With r²SCAN-L, we obtain for CsPbLaF6 (Imm2) (element: F) a change in ¹⁹F NMR shielding with volume of 1.43 ppm per % and an Ω_max(¹⁹F) of 171 ppm. With r²SCAN-L, we obtain for the magnesium nickel fluoride MgNiF6 (Fm-3m) a change in ¹⁹F NMR shielding with volume of -2.88 ppm per % and an Ω_max(¹⁹F) of 13 ppm.